formula & symmetry & system & theory & remark & effective activation energy of Ti vacancy diffusion along the c axis at 300 °C (formation + migration) [eV] & total effective activation energy along c for diffusion by vacancy pairs (divacancies) at 300 °C, formation plus migration [eV] & effective activation energy of Ti interstitial diffusion along the c axis at 300 °C (formation + migration) [eV] \\
\hline
titanium disilicide & Cmcm & Si-rich by 0.2 at.% & RPBE + dilute-defect thermodynamics & the same calculation in r2SCAN missed its lab check on diffusion in compounds; a lower path may exist & 3.81 & 3.39 & 7.39 \\